Simulation summary

ordered CdTe0.8Se0.2 [P3m1, no. 156] | r²SCAN | bulk elastic modulus: 42 GPa
BiTe3Tm [R-3m, no. 166] | r2SCAN+U+rVV10 | bulk elastic modulus: 28 GPa
IrNiO4 [Cmmm, no. 65] | r²SCAN | bulk elastic modulus: 201 GPa
211 MAX phase AlCZr2 | GGA-PBEsol | bulk elastic modulus: 133 GPa
Dy5Zn3 [P4/mmm, no. 123] | r²SCAN | bulk elastic modulus: 55 GPa
CuSe2Tl [I-42d, no. 122] | r2SCAN+rVV10 | bulk elastic modulus: 58 GPa
Ba4O9Pt3 [P1, no. 1] | r2SCAN+rVV10 | bulk elastic modulus: 106 GPa
GaNi3Sc4 [R-3m, no. 166] | r²SCAN | bulk elastic modulus: 109 GPa
Cu2HgSSe3Sn [Cm, no. 8] | r²SCAN | bulk elastic modulus: 62 GPa
In2Mg3S6 [P-3m1, no. 164] | r²SCAN | bulk elastic modulus: 31 GPa
Cu2InLa2 [P4/mbm, no. 127] | GGA-PBEsol | bulk elastic modulus: 66 GPa
HfZrCuSi4 [Cmcm] | r²SCAN | bulk elastic modulus: 137 GPa
Cd4Hg7MoS4Te8 [P1, no. 1] | r2SCAN+rVV10 | bulk elastic modulus: 45 GPa
MgPm2Se4 [Fd-3m, no. 227] | r2SCAN+rVV10 | bulk elastic modulus: 55 GPa
Eu2Sn3Zn [P6_3/mmc, no. 194] | r²SCAN | bulk elastic modulus: 43 GPa
InScSn [Cmcm, no. 63] | r2SCAN+rVV10 | bulk elastic modulus: 71 GPa